DFT results

Within r²SCAN, Mg2P2Se6 [R-3] is found to have a calculated Kane energy at the minimum direct band gap of 0.00 eV.

ThZr₂GeO₈ [I-42m] was studied in r²SCAN, where its calculated Kane energy at the minimum direct band gap equals 0.06 eV.

the rubidium sodium titanium oxide RbNaTiO₃ [C2/c] (gap: G0W0, wavelength: 589, thickness: 500) was studied in r²SCAN+rVV10, where its calculated Kane energy at the minimum direct band gap equals 0.57 eV.

Within r²SCAN+rVV10, cesium dibromochloride [P2/m] (gap: HSE06, wavelength: 589, thickness: 500) is found to have a calculated Kane energy at the minimum direct band gap of 0.00 eV.

Within r²SCAN+rVV10, aluminum oxychloride [Pca2₁] is found to have a calculated Kane energy at the minimum direct band gap of 0.86 eV.

Si₃Cl₄F₄ [Cc] was studied in r²SCAN+rVV10, where its calculated Kane energy at the minimum direct band gap equals 1.99 eV.

the magnesium aluminum selenide MgAl₂Se₄ [R-3m] was studied in r²SCAN+rVV10, where its calculated Kane energy at the minimum direct band gap equals 0.78 eV.

CsK2Cu3As2 [R-3m] was studied in r²SCAN+rVV10, where its calculated Kane energy at the minimum direct band gap equals 2.04 eV.

Within r²SCAN, LaOS [C2/m] is found to have a calculated Kane energy at the minimum direct band gap of 0.05 eV.

stannous fluoride [P4/nmm] was studied in r²SCAN, where its calculated Kane energy at the minimum direct band gap equals 8.11 eV.

Within r²SCAN+rVV10, the rubidium sodium zinc oxide Rb₄Na₂Zn₂O₅ [C2/m] is found to have a calculated Kane energy at the minimum direct band gap of 1.05 eV.

Within r²SCAN+D4, NbSBr3 [P63/m] is found to have a calculated Kane energy at the minimum direct band gap of 1.18 eV.

Within r²SCAN, the potassium silver magnesium fluoride KAgMg₂F₆ [P4/mmm] is found to have a calculated Kane energy at the minimum direct band gap of 0.00 eV.

NbOCl2 [C2] (gap: HSE06, wavelength: 420, thickness: 500) was studied in r²SCAN+rVV10, where its calculated Kane energy at the minimum direct band gap equals 0.00 eV.

Cs₂TeI₂Cl₄ [I4/mmm] was studied in r²SCAN+rVV10, where its calculated Kane energy at the minimum direct band gap equals 2.92 eV.

InPS₄ [I-4] was studied in r²SCAN+rVV10, where its calculated Kane energy at the minimum direct band gap equals 1.16 eV and its calculated energy of the absorption threshold above the fundamental gap equals 0.15 eV.

BaSbSe₂I [Cmcm] (gap: HSE06, wavelength: 589, thickness: 500) was studied in PBE, where its calculated Kane energy at the minimum direct band gap equals 0.00 eV.

the cadmium indium chloride CdInCl₃ [Pnma] was studied in r²SCAN+rVV10, where its calculated Kane energy at the minimum direct band gap equals 2.41 eV.

Within r²SCAN, cesium trifluoride [Cmcm] is found to have a calculated Kane energy at the minimum direct band gap of 0.03 eV.

Within r²SCAN+rVV10, Ra3B2Se6 [R-3c] is found to have a calculated Kane energy at the minimum direct band gap of 0.01 eV.

rock-salt SrTe [Fm-3m] was studied in r²SCAN, where its calculated Kane energy at the minimum direct band gap equals 4.77 eV.

Within r²SCAN, the rubidium palladium selenide RbPd₂Se₃ [R-3m] is found to have a calculated Kane energy at the minimum direct band gap of 0.44 eV.

silver tetrachloropalladate [P4/mmm] was studied in r²SCAN+rVV10, where its calculated Kane energy at the minimum direct band gap equals 0.00 eV.

KBr₂Cl [P4/mmm] was studied in r²SCAN+rVV10, where its calculated Kane energy at the minimum direct band gap equals 0.01 eV.